With DFT-HSE06, we obtain for Ag at an interstitial site in wurtzite GaN (in its lowest form at each charge) (remark: not checked against measurements) a (+2/+1) CTL above the VBM of 0.24 eV, a shift per unit pressure of the (+2/+1) defect level measured from the valence band edge, E_T − E_V of -7 meV/GPa and a pressure derivative of the (+2/+1) level depth below the conduction-band minimum of 45 meV/GPa.

Calculations on gaseous ScCl3(thf) (thf: tetrahydrofuran) with PBE0-D3(BJ) yield a R(Sc-Cl), central atom-ligand of 2.300 angstrom, a R(Sc-O), central atom-ligand of 2.106 angstrom, an IAO atomic charge at the Sc center of 1.25 e and an atoms-in-molecules (AIM) charge of the central Sc atom of 2.02 e.